According to SevenNet-0 (machine-learned potential), a neutral vacancy on the zirconium sublattice in ZrNbRh6 intermetallic (space group P63/mmc, no. 194) (48-atom supercell, referenced to the pure elements) has an E_form of 3.65 eV. According to DFT (r2SCAN), the barium hexafluorostannate(001) surface (space group Fm-3m, no. 225) (9.1 Å slab) has a surface formation energy of 0.25 J m⁻². At the r2SCAN+rVV10 level, ScGeTe4 (space group Cmc21, no. 36) shows a ΔE_f of -0.57 eV/atom. At the r2SCAN+rVV10 level, the (100) facet of ScMnRuSi2 (scandium manganese ruthenium silicide) (space group I-4m2, no. 119) (5.8 Å slab) (remark: doubtful: it includes the strain energy of another functional's geometry) shows a surface formation energy of 2.37 J m⁻².